Simulation summary

Formula	Symmetry	System	Theory	Result
rhombohedral NaAgYInI₆	R3, #146	+2% biaxial strain in the (0001) plane	HSE06	calculated minimum direct band gap 3.372 eV; strain energy per atom 2.139 meV atom⁻¹; avg. in-plane stress (+ = tension) 0.422 GPa
monoclinic CaCdZnO₃	P2₁/m, #11	-	r²SCAN+rVV10	calculated minimum direct band gap 1.920 eV
monoclinic Cs₂Li₃I₅	C2/m, #12	at 6 GPa	N12-SX	calculated minimum direct band gap 4.742 eV
trigonal BeZn₂Te₃	P3m1, #156	at 1.5 GPa	PBEsol	calculated minimum direct band gap 1.851 eV